Calculated properties

InO$_{2}$H (space group Pmn2$_{1}$) by DFT (r2SCAN) -> electron density-of-states effective mass 0.26 m_e, N$_{c}$ at 300 K 3.4e+18 cm⁻³, energy separation to the next conduction band 4.80 eV, m$_{h}$* 2.8 m_e, hole density-of-states effective mass 4.5 m_e, hole effective density of states (Nv) at 300 K 2.4e+20 cm⁻³
cascandite (CaScSi$_{3}$O$_{9}$H) by DFT (r2SCAN) -> conduction-band effective mass 9.10 m_e